Y6Ru5Ga (Immm, No. 71) was studied in r2SCAN, where its electron occupation of the 4d subshell per yttrium atom equals 2.0, its barycentre of the filled part of the Y 4d band referenced to the Fermi energy equals -1.88 eV, its electron occupation of the 4d subshell per ruthenium atom equals 7.5, its barycentre of the filled part of the Ru 4d band referenced to the Fermi energy equals -1.54 eV, its electron occupation of the 4s subshell per gallium atom equals 1.2 and its barycentre of the filled part of the Ga 4s band referenced to the Fermi energy equals -6.46 eV.
Within r2SCAN, Y6As3P2Se (C2/m, No. 12) is found to have a volume of 23.9 Å³ per atom.
Within r2SCAN, the 99Ru Mössbauer spectrum of MgRuP (P-62m, No. 189) is found to have a Ru isomer shift δ (vs. Ru metal) of -0.49 mm/s, a Ru quadrupole coupling constant of 0.69 mm/s, a principal EFG component Vzz at the Ru site of 8.87 ×10²¹ V/m² and a quadrupole asymmetry parameter for ruthenium of 0.44.
TiIr6Ga5 (Immm, No. 71) was studied in r2SCAN, where its density of states at the Fermi energy including spin-orbit interaction equals 0.28 per eV per atom.
C10H12N2 (P21/c, No. 14) was studied in HSE06, where its calculated smallest direct gap equals 5.03 eV and its calculated energy gap including spin-orbit interaction equals 5.03 eV.
Within r2SCAN, BaSrHfNbO6 (F-43m) is found to have a N(EF) of 0.24 per eV per atom.
Within r2SCAN, MnIrGe (Pnma, No. 62) is found to have an E_form of -0.41 eV/atom.
LiPdInF6 (P42nm, No. 102) was studied in r2SCAN, where its average on-site plus induced spin moment μs per Pd equals 2 μ_B.
Within r2SCAN, YAgIn (P-62m, No. 189) is found to have a shortest Ag–In distance of 2.84 Å and a shortest Y–Ag distance of 3.09 Å.
WCo10B3 (Fm-3m, No. 225) was studied in r2SCAN, where its calculated energy gap including spin-orbit interaction equals 0.00 eV.
Cd2CoF6 (P42/mnm) was studied in r2SCAN+U shifted to the HSE06 gap, where its direct absorption onset at α = 1 μm⁻¹ equals 5.34 eV, its calculated energy difference ΔE (absorption onset minus band gap) equals 1.94 eV, its direct absorption onset at α = 10 μm⁻¹ equals 6.43 eV, its absorption coefficient at 589 nm from direct transitions equals 0.00 per μm and its ideal solar conversion efficiency of a 0.5 micron thick PV cell without phonon-assisted absorption equals 0.0 %.
Within r2SCAN, Ba2Cu4BiSb3 (P-4m2, No. 115) is found to have an average net Bader charge per Ba atom of 1.28 e, an average net Bader charge per Cu atom of -0.10 e, an average net Bader charge per Bi atom of -0.23 e and an average net Bader charge per Sb atom of -0.64 e.
HgMn3Cl8 (R-3m, No. 166) was studied in r2SCAN+U+rVV10, where its calculated energy gap equals 2.41 eV.
SnSe2 (tin(IV) selenide) (Ibam, No. 72) was studied in r2SCAN+rVV10, where its calculated energy gap equals 1.54 eV. Measurements on SnSe2 (P-3m1) find a band gap of 1.02 eV.
Within r2SCAN+rVV10, Cs2NaScSb2 (Ibam) is found to have a hull distance of 0.0 meV/atom, an E_coh of 2.93 eV/atom, a density ρ of 4.13 g cm⁻³ and a DFT+SOC formation energy of -0.853 eV/atom.
Within r2SCAN+U, Ca4Y2Al7Cr2SiO24 (P1, No. 1) is found to have an E_form of -3.24 eV/atom.
ScVRu2 (P4/mmm, No. 123) was studied in r2SCAN, where its electron occupation of the 3d subshell per scandium atom equals 1.9, its barycentre of the filled part of the Sc 3d band referenced to the Fermi energy equals -2.50 eV, its electron occupation of the 3d subshell per vanadium atom equals 3.7, its barycentre of the filled part of the V 3d band referenced to the Fermi energy equals -2.89 eV, its electron occupation of the 4d subshell per ruthenium atom equals 7.4 and its barycentre of the filled part of the Ru 4d band referenced to the Fermi energy equals -2.96 eV.
Within r2SCAN, K2CdO2 (Pbcn, No. 60) is found to have a r2SCAN Eg w/o SOC of 1.83 eV.
ZnMn2S4 (Fd-3m, No. 227) was studied in r2SCAN, where its average Bader volume per Zn atom equals 13.5 Å³, its average Bader volume per Mn atom equals 10.0 Å³ and its average Bader volume per S atom equals 23.9 Å³.
Within r2SCAN+U+rVV10, Cs2CrCl6 (P63mc, No. 186) is found to have a m* of holes parallel to the (001) plane of 5.2 m0 and a c-axis hole effective mass of 4.5 m0.
A15 V3Pd (Pm-3n) was studied in r2SCAN, where its electron occupation of the 3d subshell per vanadium atom equals 3.9, its barycentre of the filled part of the V 3d band referenced to the Fermi energy equals -1.62 eV, its electron occupation of the 4d subshell per palladium atom equals 9.1 and its barycentre of the filled part of the Pd 4d band referenced to the Fermi energy equals -4.45 eV.
Ni2RhI6 (C2/m, No. 12) was studied in HSE06, where its calculated smallest direct gap equals 0.92 eV.
Within r2SCAN+rVV10, AuGeTe4 (C2/m, No. 12) is found to have a partial DOS of Au 5d states at EF per eV and Au atom of 0.17, a partial DOS of Ge 4s states at EF per eV and Ge atom of 0.14, a partial DOS of Ge 4p states at EF per eV and Ge atom of 0.17, a partial DOS of Te 5s states at EF per eV and Te atom of 0.023 and a partial DOS of Te 5p states at EF per eV and Te atom of 0.54.
Within r2SCAN+rVV10, La6Sb3As2Se (C2/m, No. 12) is found to have a calculated energy gap of 0.00 eV.